DFT results

| crystal | case | method | remark | energy cost of forcing the molecule through the layer, with respect to the gas [eV] |
|---|---|---|---|---|
| IrCl3 on IrSi(011) (axes b < a < c), Si termination, precovered with 7.6 Cl per nm² | slab area 1.57 × 10⁻¹⁴ cm² per cell | r2SCAN+rVV10//rev-vdW-DF2 | a rough estimate, and no saddle; the path's top lies elsewhere | 2.61 |
| Al(CH3)2Cl on Al-terminated RuAl(100) with 6.5 preadsorbed CH3 per nm² | slab area 1.07 × 10⁻¹⁴ cm² per cell | RPBE//rev-vdW-DF2 | a rough estimate, and no saddle | 0.95 |
| Si3H8 adsorbed on a silicon-terminated NbSi2(10-12) slab precovered with 9.1 chlorine atoms per nm² | slab area 1.53 × 10⁻¹⁴ cm² per cell | RPBE//rev-vdW-DF2 | the layer has a lower arrangement that the search missed; the search may have missed a lower arrangement of the layer; may include a further rebuilding of the surface; a rough estimate, and no saddle | 2.31 |
| Al(CH3)3* on N(CH3)2-precovered Mo(110), 4.5 N(CH3)2 nm⁻² | slab area 1.12 × 10⁻¹⁴ cm² per cell | optB88-vdW//rev-vdW-DF2 | a rough estimate, and no saddle | 0.63 |
| H2_ad on the RhAl(110) facet terminated by both Al and Rh and already bearing I adatoms at an areal density of 4.9 nm⁻² | slab area 1.01 × 10⁻¹⁴ cm² per cell | RPBE//rev-vdW-DF2 | a rough estimate, and no saddle | 0.68 |
| H2 adsorbed on Al-terminated Al3Ti(110) precovered with 11.4 Cl per nm² | 1.4 nm² cell | optB88-vdW//rev-vdW-DF2 | the layer has a lower arrangement that the search missed; may include a further rebuilding of the surface; a rough estimate, and no saddle | 1.27 |
| MoOCl4 on Si-terminated tetragonal MoSi2(112) with 5.6 preadsorbed I atoms per nm² | slab area 1.24 × 10⁻¹⁴ cm² per cell | r2SCAN+rVV10//rev-vdW-DF2 | the search may have missed a lower arrangement of the layer; a rough estimate, and no saddle; the path's top lies elsewhere | 0.25 |
| H2* on NH-precovered Ru(0001), 9.8 NH nm⁻² | slab area 1.02 × 10⁻¹⁴ cm² per cell | RPBE//rev-vdW-DF2 | a rough estimate, and no saddle | 0.67 |
| Ni(acac)2 adsorbed on Al/Ni-terminated NiAl(110) precovered with 7.3 CH3 per nm² | 1.64 nm² cell, acac: acetylacetonate | r2SCAN+rVV10//rev-vdW-DF2 | a rough estimate, and no saddle | -0.02 |
| AlCl3 adsorbed on Al/Sc-terminated Al3Sc(111) precovered with 7.7 Br per nm² | 1.16 nm² cell | optB88-vdW//rev-vdW-DF2 | a rough estimate, and no saddle | 0.64 |